compound; space group; system; theory; remark; result
monoclinic ZrO₂; P2₁/c; Zr-site Au, net magnetization 0 μB (q = +1), 1 μB (q = 0); HSE06; "one charge is never the lowest (negative U); the carrier changes its orbital on the way; one vibration describes it poorly; the host also self-traps holes; from an extrapolated curve; such barriers missed their lab check, and real ones can be far lower"; Marcus capture barrier (hole capture at charge 0) 0.14 eV
α-quartz SiO2; P3221; F on O's site next to S on O's site, net spin 1 μB at charge 0 and 0 μB at charge -1, in a metastable form at charge -1; HISS; "one charge is never the lowest (negative U); one vibration describes it poorly; such barriers missed their lab check, and real ones can be far lower"; "classical capture barrier from the configuration-coordinate curves (electron capture at charge 0) 0.20 eV; Marcus capture barrier (electron capture at charge 0) 0.00 eV; Marcus capture barrier (hole capture at charge -1) 1.96 eV"